formula, symmetry, case, method, remark, result
Sc3Ru4Sn, Im-3m, -, PBEsol, -, magnetization M 0.00 μ_B/atom
hexagonal Sc2AlN, "P6_3/mmc, No. 194", spin-orbit: if heavy, r2SCAN, -, "r2SCAN square-wire resistivity ρ (w = 8 nm, T = 300 K, any SOC correction included) 35.7 μΩ-cm"
Hf2BiS, P63/mmc, (10-10) surface, r2SCAN, -, surface energy σ 0.88 J/m²
tetragonal Bi6O6TeCl4, "I4/mmm, No. 139", -, "r2SCAN with the gap of HSE06, with independent particles", -, optical constant k of the film at 248 nm 1.49; 248 nm refractive index (RI) of the film 2.86
rhombohedral ScSb3Te6, "R-3m, No. 166", -, r2SCAN+D4, -, mean atomic volume 32.7 Å3/atom
W2Si3O12, Pbcn, -, r2SCAN, -, density ρ 4.55 g/cc; decomposition energy (negative if stable) 61 meV/atom; cohesive energy Ec 6.39 eV atom⁻¹
CaNiAl4Ge2, R-3m, spin-orbit: if heavy, "phonons alone in r2SCAN, at 300 K", -, "phonon-limited electrical resistivity at 300 K (r2SCAN, including any spin-orbit correction) 26.94 μΩ-cm; r2SCAN electron mean free path at 300 K, including any spin-orbit correction 7.6 nm"
tetragonal PtTiO4, "I4_1md, No. 109", -, r2SCAN+U, -, magnetization M 0.00 μ_B/atom
TiNb2, P21/m, -, r2SCAN+rVV10, -, G 30 GPa; Young's modulus E 84 GPa
tetragonal KSnAsTe(2 0 1) surface, "P4/mbm, No. 127", -, r2SCAN+rVV10, -, surface energy σ 0.39 J/m²
rhombohedral Mo2AsTe4, "R-3m, No. 166", -, r2SCAN+rVV10, -, G 27 GPa; Young's modulus E 66 GPa
orthorhombic Mg2Cu6Si3(0 0 1) surface, "Ibam, No. 72", -, r2SCAN, perhaps lowered by a distortion, surface energy σ 0.93 J/m²
rhombohedral Ba3Gd4O9, "R32, No. 155", -, "HSE06, on the structure from r2SCAN, of the electrons alone, at long wavelengths", -, HSE06 birefringence 0.013; HSE06 refractive index 1.944
GaCrVO4Cl, C2/m, -, r2SCAN+U, -, K0 94 GPa
rhombohedral PtAu4(0001) surface, "R-3m, No. 166", -, r2SCAN, -, surface energy σ 0.87 J/m²
monoclinic In3GaS4, "Pm, No. 6", -, HSE06, -, calculated bandgap 2.14 eV